Simulation summary

With HSE06 on r²SCAN+rVV10 geometries, we obtain for an unsupported (001) nanosheet comprising 6 cationic layers of orthorhombic Pca21-HfO₂ (polar c axis, 1 O replaced by N on the positive surface and as many H⁺ adsorbed on the negative surface per 26 Å² cell) (remark: not checked against measurements) a surface energy (mean of both faces, relative to the crystal and free NH3 and H2O at 0 K) of 2.3 J/m², an energy relative to the bulk monoclinic (P21/c) phase and free NH3 and H2O at 0 K of 706.5 meV per cation and an energy of the crystal that it was cut from relative to the bulk monoclinic (P21/c) phase of 72.4 meV per cation.